Hf15O31Sr (P1) by r2SCAN meta-GGA => electron effective mass along the a axis 1.6 m_0, electron effective mass m* along a direction tilted 2° from the reciprocal axis b* 6.3 m_0, effective mass of electrons along the crystallographic c axis 26 m_0
Nb2RuIr (P4/mmm) by r2SCAN meta-GGA => Nb 4d projected DOS at the Fermi level (states/eV per Nb atom) 1.15, Ru 4d projected DOS at the Fermi level (states/eV per Ru atom) 0.81, Ir 5d projected DOS at the Fermi level (states/eV per Ir atom) 0.54
Al2Pd8Sc (Immm) by r2SCAN meta-GGA => Al quadrupolar coupling constant CQ (absolute value) 3.11 MHz, max. NQR freq. (Al) 0.874 MHz
FeCrO2F2 (Pmm2) by r2SCAN+U+rVV10 => formation energy relative to the convex hull 64 meV/atom, ρ 4.53 g/cm³
La3YGe2C (Immm) by r2SCAN meta-GGA => average volume of lanthanum atoms by Bader partitioning 25.0 Å³, average volume of yttrium atoms by Bader partitioning 16.4 Å³, average volume of germanium atoms by Bader partitioning 42.0 Å³, average volume of carbon atoms by Bader partitioning 17.4 Å³
InO8RbSe2 (R-3) by r2SCAN shifted to the HSE06 gap => ordinary refractive index at 589 nm 1.70, index of refraction along c at a wavelength of 589 nm 1.71
PdPrSb2 (P4/nmm) by r2SCAN+rVV10 => optical dielectric constant (real part, 633 nm) -3.6, ε2 at 633 nm 10
CoFe3Ni2 (Cmmm) by r2SCAN meta-GGA => saturation magnetization 2.06 T, spin polarization at the Fermi level -64 %
Ag3Mg (I4/mmm) by r2SCAN meta-GGA => nearest-neighbour spacing d(Ag–Ag) 2.91 Å, nearest-neighbour Mg–Ag distance 2.91 Å
Ir3Ni3Ti2 (Pmmm) by r2SCAN meta-GGA => Ti 3d projected DOS at the Fermi level (states/eV per Ti atom) 0.20, Ni 3d projected DOS at the Fermi level (states/eV per Ni atom) 0.61, Ir 5d projected DOS at the Fermi level (states/eV per Ir atom) 0.56
Ca2VO4Cl (Pbcm) by r2SCAN meta-GGA => conduction-band effective mass 7.10 m_0
CrIn5Zr (P4/mmm) by r2SCAN meta-GGA => avg. Bader charge (Zr) 1.19 e, avg. Bader charge (Cr) 0.42 e, avg. Bader charge (In) -0.32 e
Cs3AgSn2Cl9 (P-3m1) by r2SCAN+rVV10 => ΔEf -1.6 eV/atom
Ba2Cl2Se (P-3m1) by r2SCAN+rVV10 shifted to the HSE06 gap => direct absorption edge (α = 1 μm⁻¹) 4.40 eV, calculated offset of the absorption onset above the band gap 0.12 eV, direct absorption edge (α = 10 μm⁻¹) 4.60 eV, direct optical absorption coefficient α at λ = 589 nm 0.00 per μm, ideal solar conversion efficiency of a 0.5 micron thick PV cell without phonon-assisted absorption 0.0 %
F7K2Li2Sr (C2/m) by r2SCAN meta-GGA => ΔEf -3.1 eV/atom
Y3Pt5 (Cmcm) by r2SCAN meta-GGA => nearest-neighbour spacing d(Pt–Pt) 2.75 Å, nearest-neighbour Y–Pt distance 2.76 Å